DFT results

monoclinic hafnium oxide in #14, selenium at the oxygen position (Se_{O}), on O bonded to 3 Hf at 2.08 Å on average, magnetization 0 μB per cell at charge +4 and 1 μB per cell at charge +3, not the lowest-energy form at charge +4 / HISS (remark: it has rearranged away from the named sites; one charge is never the lowest (negative U); this method missed its lab check) / transition level above valence band (+4/+3) 2.40 eV / transition level below conduction band (+4/+3) 4.17 eV